r²SCAN run on K2BaPbF6 (P21/c) finished: dNN(Pb–F) = 2.43 Å, dNN(Ba–F) = 2.55 Å, dNN(K–F) = 2.64 Å